Simulation summary

S8Sn3V (space group R-3m, rhombohedral), Cu_i^{0} center, 24-atom cell by DFT (r2SCAN) → maximum atomic displacement in the host lattice 0.132 Å
Cd2SSe (space group I212121), Sb substituting for S (site 1 of 2), 1 in 8 by DFT (r2SCAN) (remark: doubtful) → total magnetic moment per cell 0.333 μ_B, maximum local spin moment 0.107 μ_B
CsF2 (space group I4/mmm, tetragonal) by DFT (r2SCAN) → density of states within about 0.4 eV of the Fermi energy 0.598 states/eV per atom
Ca10N4S3Se (space group P1, triclinic) by hybrid DFT (HSE06) → ΔE_mix vs. C2/m Ca5N2Se2 and C2/m Ca5N2S2 1.484 meV per atom
Hf3ZrC4 (space group P4/mmm), (110) surface, 6.9 Å film by DFT (r2SCAN) → theoretical E_g 0.00 eV
Ag2Ti2HfS6 (space group P-31m), neutral S vacancy, 33-atom cell, from the pure elements by DFT-PBEsol → defect formation enthalpy ΔH_f 2.46 eV
CHf2Sn (space group R3m, rhombohedral) by DFT-PBEsol → density of states within about 0.4 eV of the Fermi energy 0.334 states/eV per atom
AlTaY (space group P4/nmm, tetragonal), V_Al^{0} center, 24-atom cell by DFT (r2SCAN) → density of states within about 0.4 eV of the Fermi energy 0.866 states/eV per atom
As6Ca3Hf2Y (space group C2/m, monoclinic) by DFT-PBEsol (remark: without LO-TO splitting) → top zone-centre optical mode 243 1/cm
Mg3Au (space group P63cm), Cu substituting for Au, 1 in 6 by BLYP (remark: doubtful: it includes the strain energy of another functional's geometry) → substitutional energy 1.51 eV
MnAl6 (space group Cmcm), In substituting for Al (site 1 of 3), 1 in 24 by TM (remark: doubtful: it includes the strain energy of another functional's geometry) → substitutional energy 0.86 eV
N8TaTi15 (space group Imm2, orthorhombic) by hybrid DFT (HSE06) → density of states within about 0.4 eV of the Fermi energy 0.350 states/eV per atom
CrLiO4Rb (space group P6_3, hexagonal), Zn_Li center, 1 in 6 by r2SCAN+rVV10 → substitutional energy 2.13 eV
PbFe2P4O14 (space group P-1), neutral O vacancy (site 5 of 7), 42-atom cell by DD-RSH-CAM (remark: not the ground state) → theoretical maximum gap around the Fermi energy 4.783 eV, theoretical energy separation between the highest filled and lowest empty states 4.783 eV, total magnetic moment per cell 20 μ_B, maximum local spin moment 4.452 μ_B
AlAs2In3P2 (space group C2, monoclinic) by hybrid DFT (HSE06) → theoretical maximum gap around the Fermi energy 1.479 eV, theoretical energy separation between the highest filled and lowest empty states 1.479 eV
AsMg2Ni3 (space group P6_3/mmc, hexagonal), (10-10) surface, 4.3 Å film by PBEsol+DMFT → largest persistent d-electron local moment in the paramagnet 0.153 μ_B, highest instantaneous on-site magnetic moment of the d electrons 0.943 μ_B, ratio of the quasiparticle effective mass to the band mass 1.393